First-principles data

dissociative ionization of gas-phase FeI<sub>2</sub>(CO) by electron impact to give FeI(CO)⁺ + I + 2e⁻ by ωB97M-V//ωB97X-D3(BJ) (remark: not checked against measurements; includes a large, rough spin-orbit shift) => thermochemical onset at 0 K 10.26 eV